First-principles data

Crystal  Space group  Theory  Remark  Pugh ratio (K/G)  Longitudinal wave velocity [km s⁻¹]  Speed of sound (transverse waves) [km s⁻¹]  Average acoustic velocity [km s⁻¹]  Debye temperature θD [K]  Minimum lattice thermal conductivity κ_min [W m-1 K-1]
C13H11BrO2  P21  r2SCAN+rVV10  -  2.18  3.49  1.86  2.08  291  0.89
orthorhombic TbAsS  Pnma  DFT (r2SCAN)  metallic, and in good metals electrons carry most of the heat  1.47  4.94  2.95  3.26  352  0.79
tetragonal Sr5Mg4Ga4  I4/m  DFT (r2SCAN)  metallic, and in good metals electrons carry most of the heat  2.15  3.80  2.03  2.27  220  0.46
LaCo4P12  Im-3  DFT (r2SCAN)  metallic, and in good metals electrons carry most of the heat  1.43  7.54  4.54  5.02  621  1.6
tetragonal TiTa5Nb2  I4/mmm  DFT (r2SCAN)  metallic, and in good metals electrons carry most of the heat  3.38  4.41  2.03  2.29  260  0.69
triclinic NaZn(OH)3·3H2O  P-1  r2SCAN+rVV10  -  2.73  4.53  2.24  2.52  370  1.2
trigonal NaNiIO6  P312  DFT (r2SCAN)  -  1.72  5.18  2.96  3.29  426  1.2
monoclinic Li2MnSiO4  Pc  r2SCAN+U  -  2.10  6.79  3.67  4.09  554  1.6
trigonal LaMgCuP2  P3m1  DFT (r2SCAN)  -  1.73  5.53  3.16  3.51  381  0.88
monoclinic CuInF6  C2/m  r2SCAN+rVV10  -  1.92  4.39  2.43  2.71  350  0.97
monoclinic Nb4Mn2In5  P2/m  DFT (r2SCAN)  metallic, and in good metals electrons carry most of the heat  1.73  4.73  2.70  3.00  336  0.80
trigonal Rh2MoO6  P-31m  DFT (r2SCAN)  -  2.27  7.72  4.07  4.55  621  1.9